Calculated properties

Calculations on BaSrSiO4 in P2_12_12_1 with r2SCAN yield a gap slope with pressure of 80.0 meV/GPa, a calculated gap slope with log volume of -6.95 eV, a calculated least direct gap slope with log volume of -6.95 eV and a hydrostatic bulk modulus of 86.9 GPa. With r2SCAN+U+rVV10, we obtain for Co(HSeO3)2·2H2O in P2_1/c an electrons per atom (filled shells, Co 3d) of 7.2, a band centre from the valence band top (filled shells, Co 3d) of -2.12 eV, an electrons per atom (filled shells, H 1s) of 0.4, a band centre from the valence band top (filled shells, H 1s) of -7.52 eV, an electrons per atom (filled shells, Se 4p) of 2.1 and a band centre from the valence band top (filled shells, Se 4p) of -5.42 eV. With HSE06, we obtain for Rb2Cu2GeCl6 in C2/m a calculated band gap of 2.86 eV. Calculations on half-Heusler YAuPb with r2SCAN yield an elastic constant (C11) of 124 GPa, an elastic constant (C12) of 58.1 GPa and an elastic constant (C44) of 43.7 GPa.